Calculated properties

| compound | symmetry | method | computed bandgap [eV] |
|---|---|---|---|
| Br | Immm | rev-vdW-DF2 | 0.00 |